DFT results

Compound; Space group; Theory; Remark; Result
Zn2AuSbO6; P21/c; r²SCAN+rVV10; -; volume 12 Å³/atom
monoclinic CaAgCoF6; No. 14; r²SCAN+U; the magnetic order is undecided; net magnetic moment 0.0 μB/atom
TiTaMn4; F-43m; DFT-r2SCAN; -; net magnetic moment 0.0 μB/atom
monoclinic calcium thioaluminate (CaAl2S4); No. 13; DFT-r2SCAN; -; net magnetic moment 0.0 μB/atom
Sr2B; Cmcm; DFT-r2SCAN; -; "density 2.60 g/cm³; cohesive energy 3.31 eV/atom; states at Fermi level 0.70 per eV per atom"
monoclinic C2O4N4S3; No. 15; HSE06+D3; -; "calculated least direct gap 2.82 eV; density 2.00 g/cm³; energy above competing phases 892 meV/atom"
hexagonal LaBeGa; No. 187; DFT-r2SCAN; -; volume 22 Å³/atom
cubic Cr3Ga; No. 223; DFT-r2SCAN; -; "density 6.54 g/cm³; cohesive energy 3.33 eV/atom; states at Fermi level 0.41 per eV per atom"
cubic CsRe4O12; No. 229; DFT-r2SCAN; -; net magnetic moment 0.0 μB/atom
monoclinic Fe3Zn3As4; No. 8; r²SCAN+rVV10; -; "largest atomic moment 3.02 μB; magnetisation 0.00 T; size of the spin polarisation at Fermi level 0.00 %; lead of parallel spins over the best other order -117 meV per magnetic atom"
hexagonal TiNbMn4; No. 186; DFT-PBEsol; -; formation energy -0.2 eV/atom
HgMnTe; P4/nmm; r²SCAN+rVV10; -; net magnetic moment 0.0 μB/atom